With DFT-PBEsol, we obtain for Cd2 Cu1 O4 Zn1 (space group P-42m) a mean atomic volume of 13.2 Å3/atom.